Calculated properties

Q: What does hybrid DFT (HSE06) give for Nb3W2 in R-3m, No. 166?
A: The E_form is 0.0 eV atom⁻¹.

Q: What does hybrid DFT (HSE06) give for InPSnS in R3m, No. 160 (remark: doubtful: it includes the strain energy of another functional's geometry)?
A: The E_form is -0.1 eV atom⁻¹.

Q: What does PET-OMAD-S (machine-learned potential) give for TaNb3Ru4 in Imm2?
A: The E_form is -0.2 eV atom⁻¹.

Q: What does OFR2 give for SrCo2GeP in I4mm (remark: doubtful: it includes the strain energy of another functional's geometry)?
A: The E_form is -0.7 eV atom⁻¹.